free-standing cubic (P-43m) HfO2(111) slab with 3 cation layers, bare, held to its symmetry / LDA on r²SCAN+rVV10 geometries (remark: not checked against measurements; keeps its phase only while its symmetry is held) / surface energy per unit area (mean of both faces): 1.42 J/m^2 / energy above the bulk monoclinic (P21/c) polymorph: 783.8 meV per cation / magnitude of the vacuum-level offset between the two faces: 0.03 eV